First-principles data

## (101) surface of α-cristobalite SiO2 with 4.9 Q³ silanols/nm², band of the bend of OH bonded to Si (the 2nd highest in wavenumber of 4 such; one mode per cell) at the reacting site after the step O-H* + Si(nPr)(OMe)3 → O-Si(nPr)(OMe)2* + MeOH, 1.6 nm² surface cell
rev-vdW-DF2 results
remark: such values missed their lab check in r2SCAN+rVV10; the product may have lower forms
harmonic vibrational wavenumber ν̃: 1002 cm^-1

## amorphous InGaZnO4 slab bearing 6.9 OH per square nanometer of surface, band of the twist of CH2 bonded to C and N (mixed with the rock of CH3 bonded to C; the lower in wavenumber of 2 such; one mode per cell) at the reacting site before the step O-H* + O-SiH2(NEt2)* → (O)2SiH2* + HNEt2 (earlier: SiH2(NEt2)2 binds at O-H and loses NEt2 as HNEt2), 1.2 nm² surface cell
DFT-PBEsol results
remark: such values missed their lab check in r2SCAN+rVV10; one small patch, and a learned potential made the glass
harmonic vibrational wavenumber ν̃: 1260 cm^-1

## hydroxylated α-Al2O3(0001), with 15.3 bridging OH per nm², band of the bend of OH bonded to two Al (the 2nd highest in wavenumber of 4 such; one mode per cell) at the reacting site after the step O-SiMe3* + ZnEt2 → O-ZnEt* + SiMe3Et (earlier: SiMe3(NMe2) binds at O-H and loses NMe2 as HNMe2), 1.4 nm² cell
DFT-PBEsol results
remark: such values missed their lab check in r2SCAN+rVV10; another conformer than in r2SCAN+rVV10; the product may have lower forms
harmonic vibrational wavenumber ν̃: 920 cm^-1

## Ir(111) with no preadsorbed species, band of the Ir-O stretch of O bonded to Ir and Mo (one mode per cell) at the reacting site after the step MoO2Cl* → MoO2* + Cl* (earlier: MoO2Cl2 dissociates at its bond to Cl), 1.0 nm² surface cell
r²SCAN+rVV10 results
remark: such values missed their lab check in r2SCAN+rVV10; the product may have lower forms
harmonic vibrational wavenumber ν̃: 372 cm^-1